Task: estimate the HISS result for an O vacancy with 2 La in place of 2 Hf beside it near the interface of amorphous HfO2 on amorphous In2O3 (5.4 Å into the amorphous HfO2 from interface 1) (remark: one site in one model; the same calculation in HSE06 missed its lab check).
Answer: E_t − E_v (+2/0), a-In2O3 1.59 eV